r2SCAN+rVV10 predicts that an unsupported ultrathin film of alpha-phase Al2O3 (corundum, R-3c) consisting of 8 cation layers parallel to (01-12) (Miller indices based on a 4.8 × 4.8 × 13.0 Å unit cell, replacement of 3 O with 2 N, 1 such per 24 Å² cell on each surface) (remark: not checked against measurements) has a mean bond length of N bound to 4 cations (inside the film) of 1.87 Å and a mean Bader charge of N bound to 4 cations (inside the film) of -2.37 e.
r2SCAN+rVV10 predicts that a free-standing (110)-cut slab of CaF₂-type CeO2 (Fm-3m) containing 8 cation planes (2 N substituted for 3 O, 1× per 42 Å² surface cell on each side) (remark: not checked against measurements) has a mean bond length of N bound to 4 cations (inside the film) of 2.28 Å and a mean Bader charge of N bound to 4 cations (inside the film) of -1.35 e.